{"compound": "CdHgZn2S4", "space_group": "P-42m", "method": "HSE06", "theoretical widest gap near the Fermi level [eV]": 2.010, "theoretical gap between filled and empty levels [eV]": 2.010}
{"compound": "OsTlOCl4", "space_group": "C2/m", "method": "mBEEF", "theoretical band gap [eV]": 0.00}
{"compound": "ordered In0.5Ga0.5Sb", "space_group": "I-42d", "system": "(110) face, 13.4 Å film", "method": "HSE03", "theoretical smallest direct gap [eV]": 1.005, "lab value": "bulk In0.5Ga0.5Sb (alloy, F-43m): band gap 0.43 eV"}
{"compound": "V2Au3", "space_group": "P4/nmm", "system": "(110) surface, 9.3 Å film", "method": "PBEsol", "remark": "not the ground state; doubtful: the cells may be in different spin or electronic states, so their differences needn't come from the stated change", "magnetic moment [μB per atom]": 0.40}
{"compound": "Hf4RuRh3", "space_group": "I4/mmm", "system": "(100) face, 4.5 Å film", "method": "PBEsol", "density of states within about 0.2 eV of the Fermi level [states/eV per atom]": 0.675}
{"compound": "CuGeSiP3", "space_group": "Cm", "method": "PBEsol", "formation energy [eV per atom]": -0.17}
{"compound": "MgBeZnTe3", "space_group": "P3m1", "system": "neutral Te vacancy defect (next to 3 Be and 1 Zn), 24-atom cell", "method": "PBEsol+D4+SOC", "theoretical widest gap near the Fermi level [eV]": 0.953, "theoretical gap between filled and empty levels [eV]": 0.953}
{"compound": "Nb2Sn3", "space_group": "Cmce", "method": "PBEsol", "lowest optical phonon at the zone centre (negative if imaginary) [cm⁻¹]": 41.58}
{"compound": "NbPtCu", "space_group": "P-6m2", "method": "PBEsol", "lowest optical phonon at the zone centre (negative if imaginary) [cm⁻¹]": 80.51}
{"compound": "L21 TiRu2Si", "system": "(110) face, 10.5 Å film", "method": "HSE06", "remark": "doubtful: it includes the strain energy of another functional's geometry", "surface energy [J/m²]": 2.98}
{"compound": "ScTaGa", "space_group": "P4/nmm", "system": "Sn incorporated on the Ga sublattice, 1 in 8", "method": "PBEsol", "density of states within about 0.4 eV of the Fermi level [states/eV per atom]": 0.706}
{"compound": "BaAg2GeS4", "space_group": "I222", "system": "(100) surface, 10.0 Å film", "method": "PBEsol+D3(BJ)", "remark": "doubtful: it includes the strain energy of another functional's geometry", "surface energy [J/m²]": 0.72}
{"compound": "Ti8C3N5", "space_group": "P-1", "system": "neutral N vacancy defect (site 1 of 3), 32-atom cell", "method": "r2SCAN+rVV10", "density of states within about 0.4 eV of the Fermi level [states/eV per atom]": 0.330}
{"compound": "Mg4Pd3Au", "space_group": "R-3m", "method": "r2SCAN+D3(BJ)-ATM", "volume [Å³ per atom]": 15.9}
{"compound": "CsAu2P", "space_group": "Cmcm", "method": "TPSS", "formation energy [eV per atom]": -0.32}
{"compound": "MgZn5S5Se", "space_group": "Cm", "system": "neutral S interstitial, 36-atom cell, from the pure elements", "method": "r²SCAN", "formation energy [eV]": 2.18}